Simulation summary

When a (1 0 1)-oriented surface of Ba₄In₂Te₂S₅ (space group P4/mbm, #127) (top layer Ba, then Te, from the bulk band edges) is calculated with r2SCAN+rVV10, the E_vac − E_CBM is 1.87 eV. We ran DFT-HSE06 on a (0 1 1)-oriented surface of BaO₃ (space group Aea2, #41) (top layer half a plane of O, then 2 O, from the bulk band edges) and found that its E_vac − E_CBM is 0.36 eV. We ran DFT-HSE06 on a (1 0 1)-oriented surface of BaP₄Te₂ (space group Pnma, #62) (top layer half a plane of Te, then Ba, from the bulk band edges) and found that its E_vac − E_CBM is 3.16 eV. When a (0001)-oriented surface of TlNdTe₂ (space group R3̄m, #166) (top layer half a plane of Tl, then Te, from the bulk band edges) is calculated with DFT-HSE06 (remark: 4f levels left out), the E_vac − E_CBM is 2.66 eV.